ordered Mg$_{0.4}$Cd$_{0.4}$Hg$_{0.2}$Te (#8), +2% biaxial strain in the (001) plane, other dimensions held / r²SCAN / electron band mass: 0.12 m0
AuNCO (#63), at 8 GPa / rev-vdW-DF2 / electron band mass: 0.15 m0
ZrSnSe$_2$S$_2$ (#81), +2.4% biaxial strain in the (110) plane, other dimensions held / r²SCAN / electron band mass: 0.63 m0
CsMg$_3$ZnSbAs$_2$ (#25) / r²SCAN / electron band mass: 0.19 m0